formula, functional, remark, barrier height from the adsorbed reactant to the transition state [eV]
"loss of a C atom from CCCCC* to the Ru(0001) surface, leaving CCCC* + C*", rev-vdW-DF2, this method missed its lab check, 1.04